Simulation summary

Task: estimate the HSE06 hybrid DFT result for Ga2Al2PAs3 in Fmm2 (+0.75% biaxial strain in the (001) plane).
Answer: calculated band gap Eg 1.97 eV

Task: estimate the PBEsol+D3 result for Mg₃CdZn₄Te₈ in P3m1, No. 156.
Answer: directionally averaged hole effective mass (harmonic mean) 0.346 m_e

Q: What does HSE06 hybrid DFT give for Hf₂PdSi₂ in Immm, No. 71 (at a pressure of 1.5 GPa)?
A: The lowest zone-center optical phonon frequency (negative if imaginary) is 123.3 cm^-1.

Task: estimate the r2SCAN meta-GGA result for In₃B₂NP₄ in R3m, No. 160.
Answer: electronic density of states near the Fermi level (within about 0.2 eV) 0.058 states/eV per atom

Task: estimate the HSE06 hybrid DFT result for K2AgYI6 in R3.
Answer: calculated band gap Eg 3.64 eV

Q: What does HSE06 hybrid DFT give for Ba₄Zr₃PbO₁₂ in Im-3m, No. 229 (ε_[111] = -0.8%, uniaxial)?
A: The lowest zone-center optical phonon frequency (negative if imaginary) is 46.64 cm^-1.

Task: estimate the HSE06 hybrid DFT result for CsRbMg₂P₂ in P4mm, No. 99.
Answer: calculated min. direct gap 2.307 eV

Task: estimate the PET-OMat-S (machine-learned potential) result for La₂OsPd in Amm2, No. 38 (remark: doubtful: it relaxed to a cell whose proportions differ from the given one's by over 8%).
Answer: lowest zone-center optical phonon frequency (negative if imaginary) 61.00 cm^-1

Q: What does MS-B86bl give for ZrSi₂ in Cmcm, No. 63 (+3% axial strain along [100] at fixed cross-section)?
A: The electronic density of states near the Fermi level (within about 0.2 eV) is 0.266 states/eV per atom, the strain-induced change in total energy is 10.72 meV per atom and the uniaxial stress (tension positive) is 6.703 GPa.

Task: estimate the MACE-MPA-0 (machine-learned potential) result for MgHgZn3Te5 in R3m.
Answer: volume per atom 32.2 Å³ per atom

Q: What does rVV10 give for Hf₃SSe₄Te in P3m1, No. 156 (ε_[11-20] = -1%, uniaxial) (remark: without LO-TO splitting)?
A: The highest optical phonon frequency at Γ is 284 cm^-1.

Q: What does MACE-MPA-0 (machine-learned potential) give for CdZnSSe in R3m, No. 160 (remark: without LO-TO splitting)?
A: The highest optical phonon frequency at Γ is 302 cm^-1.